Simulation summary

ordered Ga<sub>0.75</sub>Al<sub>0.125</sub>In<sub>0.125</sub>P in Pm, uniaxial strain ε = -0.8% along [010] by PBE+D3(BJ) → calculated lowest direct bandgap 1.274 eV